the reaction HCOOH* → CHOH* + O* on Ru(0001) precovered with 1.9 (Cp) per nm², 1.59 nm² cell by harmonic transition-state theory on RPBE//rev-vdW-DF2 (remark: any barrier to entering the layer is left out) → log10 of the reactive sticking coefficient at 300 °C, neglecting site blocking by the layer -13.9
reaction Pt(CH2CHCH2)2* → Pt(CH2CHCH2)* + CH2CHCH2* on Si-terminated PtSi(011) (axes b < a < c) precovered with 3.8 N(CH3)2 per nm², cell cross-section 1.58 nm^2 by harmonic transition-state theory on RPBE//rev-vdW-DF2 (remark: may be too fast, as any rise to the separated fragments isn't counted) → log10 of the reactive sticking coefficient at 300 °C, neglecting site blocking by the layer -18.5
AlI* dissociation to Al* + I* on P-precovered (7.9 nm⁻²) Al/Rh-terminated RhAl(110), cell cross-section 1.01 nm^2 by harmonic transition-state theory on r2SCAN+rVV10//rev-vdW-DF2 (remark: the same calculation in rev-vdW-DF2 missed its lab check on clean surfaces' barriers; the layer has a lower arrangement that the search missed; the surface itself rearranges; counts from the reactant's rearranged layer; the search may have missed a lower arrangement of the layer) → log₁₀ of the surface reaction probability per collision from the gas phase at 300 °C 0.0
reaction HI* → H* + I* on Rh(111) precovered with 1.3 hfac per nm², 1.57 nm² cell, hfac: hexafluoroacetylacetonate by harmonic transition-state theory on rev-vdW-DF2 (remark: this method missed its lab check on clean surfaces' barriers; any barrier to entering the layer is left out; the saddle is mainly another motion than the bond's breaking) → log10 of the reactive sticking coefficient at 300 °C, neglecting site blocking by the layer 0.0
H transfer from adsorbed SiH3Cl to the surface, leaving adsorbed SiH2Cl, on Si-terminated C54-TiSi2(111) already bearing 10.3 CH3 per square nanometer, cell cross-section 1.36 nm^2 by harmonic transition-state theory on RPBE//rev-vdW-DF2 (remark: the layer has a lower arrangement that the search missed; the surface itself rearranges; counts from the reactant's rearranged layer; the top may be too high, as its layer is in a higher form than the reactant's; may include a further rebuilding of the surface; the barrier may be too low, as DFT didn't follow the whole path) → log10 of the reactive sticking coefficient at 300 °C, neglecting site blocking by the layer -32.3
Si3H8(a) → SiH3SiH2SiH2(a) + H(a) on Si-terminated Mo3Si(110) predosed to a coverage of 17.0 O atoms/nm², cell cross-section 1.35 nm^2 by harmonic transition-state theory on RPBE//rev-vdW-DF2 (remark: the layer has a lower arrangement that the search missed; the surface itself rearranges; counts from the reactant's rearranged layer; the top may be too high, as its layer is in a higher form than the reactant's; the search may have missed a lower arrangement of the layer; may include a further rebuilding of the surface; a lower path, on which other bonds change too, may exist) → log10 of the reactive sticking coefficient at 300 °C, neglecting site blocking by the layer -19.9
AlCl3* → AlCl2* + Cl* on Al/Sc-terminated Al3Sc(111) with 2.5 Me-amd per nm², 2.03 nm² cell, Me-amd: N,N'-dimethylacetamidinate by harmonic transition-state theory on rev-vdW-DF2 (remark: this method missed its lab check on clean surfaces' barriers; the saddle has no imaginary mode on a rigid slab; the layer rearranges into a higher form than its reference, and a lower one may exist; may be too fast, as any rise to the separated fragments isn't counted) → log10 of the reactive sticking coefficient at 300 °C, neglecting site blocking by the layer 0.0
dissociation of adsorbed SiH2Cl2 into adsorbed SiHCl2 and H on O-covered, Si-terminated tetragonal WSi2(112) (14.5 O nm⁻²), cell cross-section 1.24 nm^2 by harmonic transition-state theory on rev-vdW-DF2 (remark: this method missed its lab check on clean surfaces' barriers; the layer has a lower arrangement that the search missed; the barrier may be too high, as the path starts above the reactants' lowest state; the surface itself rearranges; the layer rearranges into a higher form than its reference, and a lower one may exist; may include a further rebuilding of the surface) → log10 of the reactive sticking coefficient at 300 °C, neglecting site blocking by the layer -22.3
the reaction (CH3)3CNH2* → (CH3)3CNH* + H* on Mo(110) precovered with 5.3 I per nm², 1.12 nm² cell by harmonic transition-state theory on optB88-vdW//rev-vdW-DF2 (remark: the same calculation in rev-vdW-DF2 missed its lab check on clean surfaces' barriers; the layer rearranges into a higher form than its reference, and a lower one may exist; any barrier to entering the layer is left out; may be too fast, as any rise to the separated fragments isn't counted) → log10 of the reactive sticking coefficient at 300 °C, neglecting site blocking by the layer -5.9
Al(CH3)2Cl(a) → Al(CH3)2(a) + Cl(a) on Al-terminated Al3Ta(110) predosed to a coverage of 8.6 C atoms/nm², cell cross-section 1.4 nm^2 by harmonic transition-state theory on RPBE//rev-vdW-DF2 (remark: the layer has a lower arrangement that the search missed; the surface itself rearranges; may include a further rebuilding of the surface; further bonds break past the saddle) → log10 of the reactive sticking coefficient at 300 °C, neglecting site blocking by the layer 0.0
hydrogen loss from adsorbed CH3CH2I (CH3CH2I* → CH3CHI* + H*) on the Ir(111) slab carrying 1.9 preadsorbed C5H4Me groups per nm², cell cross-section 1.61 nm^2 by harmonic transition-state theory on optB88-vdW//rev-vdW-DF2 (remark: the same calculation in rev-vdW-DF2 missed its lab check on clean surfaces' barriers; the barrier may be too high, as the path starts above the reactants' lowest state; any barrier to entering the layer is left out) → log10 of the reactive sticking coefficient at 300 °C, neglecting site blocking by the layer -4.4
TaF5(ads) → TaF4(ads) + F(ads) on TaSi2(10-12) (Si termination, Si precoverage 15.7 nm⁻²), cell cross-section 1.53 nm^2 by harmonic transition-state theory on optB88-vdW//rev-vdW-DF2 (remark: the same calculation in rev-vdW-DF2 missed its lab check on clean surfaces' barriers; the layer has a lower arrangement that the search missed; the surface itself rearranges; the layer is metastable) → log₁₀ of the surface reaction probability per collision from the gas phase at 300 °C 0.0
the reaction Ti(CH3)Cl3* → Ti(CH2)Cl3* + H* on Al-terminated γ-TiAl(110) precovered with 6.6 C2H5 per nm², 1.37 nm² cell by harmonic transition-state theory on RPBE//rev-vdW-DF2 (remark: the surface itself rearranges; the layer rearranges into a higher form than its reference, and a lower one may exist; may include a further rebuilding of the surface; may be too fast, as any rise to the separated fragments isn't counted) → log10 of the reactive sticking coefficient at 300 °C, neglecting site blocking by the layer -38.1
reaction Ni(CH2CHCH2)(Cp)* → Ni(CH2CHCH2)* + (Cp)* on Al/Ni-terminated NiAl(110) precovered with 12.8 Al per nm², cell cross-section 0.94 nm^2 by harmonic transition-state theory on r2SCAN+rVV10//rev-vdW-DF2 (remark: the same calculation in rev-vdW-DF2 missed its lab check on clean surfaces' barriers; the barrier may be far too high, as the path may not begin at the reactant's lowest pose; the saddle has no imaginary mode on a rigid slab; DFT didn't follow the whole path) → log₁₀ of the surface reaction probability per collision from the gas phase at 300 °C 0.0
reaction Co(acac)3* → Co(acac)2* + acac* on Co/Si-terminated CoSi(100) precovered with 2.6 CH3 per nm², 1.56 nm² cell, acac: acetylacetonate by harmonic transition-state theory on r2SCAN+rVV10//rev-vdW-DF2 (remark: the same calculation in rev-vdW-DF2 missed its lab check on clean surfaces' barriers; the surface itself rearranges; any barrier to entering the layer is left out; DFT didn't follow the whole path; an earlier saddle may be higher; the slab's lower magnetic state isn't used; may be too fast, as any rise to the separated fragments isn't counted) → log10 of the reactive sticking coefficient at 300 °C, neglecting site blocking by the layer -3.3
reaction Mo((CH3)3CN)2(N(CH3)2)2* → Mo((CH3)3CN)2(CH3NCH2)(N(CH3)2)* + H* on Si-terminated tetragonal MoSi2(112) precovered with 3.6 I per nm², cell cross-section 1.65 nm^2 by harmonic transition-state theory on optB88-vdW//rev-vdW-DF2 (remark: the same calculation in rev-vdW-DF2 missed its lab check on clean surfaces' barriers; any barrier to entering the layer is left out; may be too fast, as any rise to the separated fragments isn't counted) → log10 of the reactive sticking coefficient at 300 °C, neglecting site blocking by the layer -1.2
reaction CoCp(CO)2* → Co(CO)2* + (Cp)* on Si-terminated CoSi2(111) precovered with 6.1 Co per nm², cell cross-section 1.49 nm^2 by harmonic transition-state theory on optB88-vdW//rev-vdW-DF2 (remark: the same calculation in rev-vdW-DF2 missed its lab check on clean surfaces' barriers; may be too fast, as any rise to the separated fragments isn't counted; DFT didn't follow the whole path) → log₁₀ of the surface reaction probability per collision from the gas phase at 300 °C 0.0
the reaction IrCl(CO)3* → Ir(CO)3* + Cl* on Si-terminated IrSi(011) (axes b < a < c) precovered with 7.6 Cl per nm², 1.57 nm² cell by harmonic transition-state theory on r2SCAN+rVV10//rev-vdW-DF2 (remark: the same calculation in rev-vdW-DF2 missed its lab check on clean surfaces' barriers; the barrier may be far too high, as the path may not begin at the reactant's lowest pose; the layer rearranges into a higher form than its reference, and a lower one may exist; may be too fast, as any rise to the separated fragments isn't counted) → log10 of the reactive sticking coefficient at 300 °C, neglecting site blocking by the layer -5.2
Ti(CH3)Cl3* dissociation to TiCl3* and CH3* on the Al-terminated Al3Ti(110) surface at a precoverage of 10.7 C nm⁻², cell cross-section 1.4 nm^2 by harmonic transition-state theory on r2SCAN+rVV10//rev-vdW-DF2 (remark: the same calculation in rev-vdW-DF2 missed its lab check on clean surfaces' barriers; the layer has a lower arrangement that the search missed; the surface itself rearranges; counts from the reactant's rearranged layer; the top may be too high, as its layer is in a higher form than the reactant's; may include a further rebuilding of the surface; any barrier to entering the layer is left out) → log10 of the reactive sticking coefficient at 300 °C, neglecting site blocking by the layer 0.0
the reaction Cu(dmap)2* → Cu(CH3N(CH3)CH2CH(CH2)O)(dmap)* + H* on Al-terminated θ-CuAl2(001) precovered with 2.7 CH3CH(CH2)CH3 per nm², 1.83 nm² cell, dmap: 1-dimethylamino-2-propoxide by harmonic transition-state theory on r2SCAN+rVV10//rev-vdW-DF2 (remark: the same calculation in rev-vdW-DF2 missed its lab check on clean surfaces' barriers; the surface itself rearranges; the layer rearranges into a higher form than its reference, and a lower one may exist; the search may have missed a lower arrangement of the layer; any barrier to entering the layer is left out; may be too fast, as any rise to the separated fragments isn't counted) → log10 of the reactive sticking coefficient at 300 °C, neglecting site blocking by the layer 0.0
the reaction SiH3Cl* → SiH3* + Cl* on Ru/Si-terminated CsCl-type RuSi(110) precovered with 14.4 Si per nm², 0.97 nm² cell by harmonic transition-state theory on RPBE//rev-vdW-DF2 → log₁₀ of the surface reaction probability per collision from the gas phase at 300 °C -13.8
reaction Ru(C6H6)(chd)* → Ru(cyclo[CCHCHCHCHCH])(chd)* + H* on Al-terminated RuAl(100) precovered with 1.2 chd per nm², 1.61 nm² cell, chd: 1,3-cyclohexadiene by harmonic transition-state theory on optB88-vdW//rev-vdW-DF2 (remark: the same calculation in rev-vdW-DF2 missed its lab check on clean surfaces' barriers; the barrier may be too low, as DFT didn't follow the whole path; any barrier to entering the layer is left out; may be too fast, as any rise to the separated fragments isn't counted) → log10 of the reactive sticking coefficient at 300 °C, neglecting site blocking by the layer -2.2
elementary step SiHCl3(ads) → SiCl3(ads) + H(ads) on Ni-terminated δ-Ni2Si(100) (cell axes b < a < c) at Ni precoverage of 22.9 nm⁻², cell cross-section 1.05 nm^2 by harmonic transition-state theory on r2SCAN+rVV10//rev-vdW-DF2 (remark: the same calculation in rev-vdW-DF2 missed its lab check on clean surfaces' barriers; may include the slab's own magnetism; the saddle is mainly another motion than the bond's breaking; may be too fast, as any rise to the separated fragments isn't counted) → log₁₀ of the surface reaction probability per collision from the gas phase at 300 °C 0.0
the reaction SiH3CH3* → CH3* + SiH3* on Si-terminated NbSi2(10-12) precovered with 9.1 Cl per nm², 1.53 nm² cell by harmonic transition-state theory on optB88-vdW//rev-vdW-DF2 (remark: the same calculation in rev-vdW-DF2 missed its lab check on clean surfaces' barriers; the layer has a lower arrangement that the search missed; the surface itself rearranges; the layer rearranges into a lower form than its reference; the search may have missed a lower arrangement of the layer; may include a further rebuilding of the surface; only an estimate, as no saddle converged) → log10 of the reactive sticking coefficient at 300 °C, neglecting site blocking by the layer -15.9